Computed values

At the PBEsol level, tantalum disilicide [P4/nmm] shows a resistivity times mean free path, ρλ (along c) of 25.39 10⁻¹⁶ Ω m².

According to r²SCAN, CaAl2Si2-type BaCd2As2 (pressure: 1 GPa) has a change in volume of -1.888 %.